[MN15-L] Nb5B2P (I4/mcm): density of states N(E) averaged over approximately E_F ± 0.4 eV = 0.280 states/eV per atom
[HISS] TaRuCoZn (F-43m), neutral Ta-on-Co antisite, 32-atom cell: density of states N(E) averaged over approximately E_F ± 0.4 eV = 0.236 states/eV per atom
[GGA-PBEsol] La2Cu3Ge (Fmmm), neutral missing La atom (next to 8 Cu and 4 Ge), cell size N_atoms = 36: density of states N(E) averaged over approximately E_F ± 0.4 eV = 0.683 states/eV per atom
[r2SCAN+SOC] TaNb14Sb (P4/mmm), neutral missing Nb atom (site 5 of 5), cell size N_atoms = 32: density of states N(E) averaged over approximately E_F ± 0.4 eV = 1.079 states/eV per atom
[HSE06 hybrid DFT] Ta3Mo3C4 (P4mm), neutral Mo vacancy (site 1 of 3), 40-atom cell: density of states N(E) averaged over approximately E_F ± 0.4 eV = 0.368 states/eV per atom
[GGA-PBEsol] Pt8PdAl2 (C2/m): density of states N(E) averaged over approximately E_F ± 0.4 eV = 0.726 states/eV per atom, arithmetic mean of the Voigt and Reuss shear moduli = 76.05 GPa, VRH Young's modulus = 206.9 GPa, Poisson's ratio (Hill) = 0.360, longitudinal acoustic velocity (polycrystalline average) = 4.435 km s⁻¹, transverse sound velocity v_t of the polycrystalline aggregate = 2.074 km s⁻¹
[r2SCAN+D3(BJ)] Ta2Sn3S2Se8 (P3m1), neutral missing Se atom (site 3 of 8), cell size N_atoms = 45 (remark: doubtful: the cells may differ in a second way, such as a distortion that only some of them made, so their differences needn't come from the stated change): density of states N(E) averaged over approximately E_F ± 0.4 eV = 0.216 states/eV per atom
[GGA-PBEsol] Co2AlSi2 (P-3m1), substitutional Tl impurity at the Al site, 1/6 substitution: density of states N(E) averaged over approximately E_F ± 0.4 eV = 0.344 states/eV per atom